According to a hydrogen-like model (on r²SCAN's band mass), the Cu interstitial in ordered Ga0.75Al0.25N (Pm) (remark: a hydrogen-like estimate) has a donor level below the CBM of 0.04 eV and an energy separation between the deepest defect level and the nearest band edge of 0.04 eV.